First-principles data

We ran DFT (PBEsol) on tetragonal VW₂HfO₈ in No. 115 (remark: doubtful) and found that its formation energy per atom is -2.43 eV per atom. When tetragonal Zr₃SrBa₂O₉ in No. 123 is calculated with SevenNet-l3i5+D3(BJ) (machine-learned potential), the formation energy per atom is -3.30 eV per atom. When Ti4Nb4Si5Ge3 in Pm is calculated with DFT (PBE) (remark: doubtful: it includes the strain energy of another functional's geometry), the formation energy per atom is -0.40 eV per atom. We ran r2SCAN meta-GGA on rhombohedral AlPt in No. 166 and found that its formation energy per atom is -0.84 eV per atom. In experiments on AlPt (P213), the formation enthalpy is -47.95 kcal/mol, or -1.04 eV/atom (298 K). When TiRu3CN3 in P3m1 is calculated with LAK (remark: doubtful: it includes the strain energy of another functional's geometry), the formation energy per atom is 0.09 eV per atom. When monoclinic SnGe₇Te₈ in No. 8 is calculated with r²SCAN+rVV10, the formation energy per atom is -0.05 eV per atom. We ran DFT (PBE) on rhombohedral Sn₃TeSe₃S₂ in No. 146 (remark: doubtful: it includes the strain energy of another functional's geometry) and found that its formation energy per atom is -0.30 eV per atom. We ran AM05 on monoclinic Bi₄PO₄Br in No. 12 (remark: doubtful: it includes the strain energy of another functional's geometry) and found that its formation energy per atom is -0.88 eV per atom. We ran SevenNet-0 (machine-learned potential) on rhombohedral Sn₃Mg₂O₅ in No. 160 and found that its formation energy per atom is -1.61 eV per atom. We ran DFT-LDA on orthorhombic Ru₃O₈ in No. 65 and found that its formation energy per atom is -1.21 eV per atom. We ran DFT (PBEsol) on CuGaW2O8 in C2/c and found that its formation energy per atom is -1.89 eV per atom. We ran r²SCAN+D3(BJ) on tetragonal AgAlO₂ (silver aluminium oxide) in No. 123 and found that its formation energy per atom is -1.54 eV per atom. When tetragonal PbHfBa₂O₆ in No. 123 is calculated with vdW-DF-C09, the formation energy per atom is -2.83 eV per atom. We ran PBE+U on orthorhombic Sn₃CdRh₂Gd₂ in No. 63 and found that its formation energy per atom is -0.63 eV per atom. When tetragonal TaHfSr₂O₆ in No. 123 is calculated with r2SCAN meta-GGA, the formation energy per atom is -3.35 eV per atom. We ran DFT (PBEsol) on orthorhombic AuPt in No. 74 and found that its formation energy per atom is 0.05 eV per atom.